Crystal & Space group & System & Method & Remark & Result \\
\hline
Li$_8$SrCdB$_4$O$_{12}$ & P2/m & - & MACE-MPA-0 (machine-learned potential) & - & formation energy -2.40 eV/atom \\
Rb$_2$Cs$_2$PBr & R$\bar{3}$m & - & DFT (PBE) & - & cell volume per atom 51.4 A^3/atom \\
SrNiSe$_2$O$_6$ & C2/c & - & r2SCAN meta-GGA & - & magnetic moment 0.20 μB per atom \\
ZnSbAsO & P4/nmm & at 3 GPa & MACE-MPA-0 (machine-learned potential) & - & cell volume per atom 17.0 A^3/atom \\
Ti$_3$Co$_3$Ge$_2$Si & P$\bar{6}$ & +1.2% uniaxial strain along [1-100] & DFT-LDA & - & density of states within about 0.2 eV of the Fermi energy 0.807 states/eV per atom \\
CaZn3O4 & R3m & - & DFT (PBEsol) & - & effective mass of electrons 0.21 m₀ \\
ReV3S8 & #25 & - & PBE+D3(BJ) & - & density 5.004 g/cm³; average nearest-neighbor distance ⟨d$_{NN}$⟩ 2.339 Å; a-axis length 3.110 Å; b-axis lattice constant 11.77 Å; unit cell dimension c 5.398 Å; avg. NN distance at the V site (6 neighbors) 2.336 Å \\
Sb$_2$MnFeO$_6$ & R3 & +3% uniaxial strain along [0001], other dimensions held & DFT (PBEsol) & - & density of states within about 0.2 eV of the Fermi energy 0.318 states/eV per atom; spin polarization around the Fermi energy -100 %; max. atomic spin moment m$_s$ 3.655 μB; E$_{strain}$ 2.341 meV atom⁻¹; axial stress under uniaxial loading (tensile positive) 2.484 GPa \\
TaWMo2N4 & P3m1 & - & DFT (PBEsol) & - & cell volume per atom 10.0 A^3/atom \\
TaO$_2$ (tantalum dioxide) & I4$_1$/amd & at 6 GPa & WC & doubtful: it includes the strain energy of another functional's geometry & ΔH relative to the rutile-type structure 1.950 meV atom⁻¹ \\
ordered Hf$_{0.25}$Zr$_{0.25}$Ti$_{0.5}$N & Pmmm & -0.8% biaxial strain in the (010) plane & MACE-MPA-0 (machine-learned potential) & - & lowest ω$_{opt}$(Γ) (< 0 if imaginary) 99.10 cm⁻¹ \\
Pd$_8$In$_3$Sn & P$\bar{6}$m2 & - & MACE-MPA-0 (machine-learned potential) & - & K$_0$ 120 GPa \\
Sn2S2SeTe & P3m1 & -1.5% uniaxial strain along [0001] & r2SCAN+D3(BJ) & - & density of states within about 0.4 eV of the Fermi energy 0.216 states/eV per atom \\
InPbTe2 & P4/mmm & - & MACE-MPA-0 (machine-learned potential) & - & formation energy -0.36 eV/atom \\
Hg6SeS2Te3 & P31m & - & Stillinger-Weber (force field) & without LO-TO splitting & ω$_{max}$(Γ) 325 cm⁻¹ \\
TaTe$_2$ (tantalum ditelluride) & - & two-dimensional (2D) nanosheet, +3% biaxial strain in its plane & r2SCAN meta-GGA & without LO-TO splitting & ω$_{max}$(Γ) 193 cm⁻¹ \\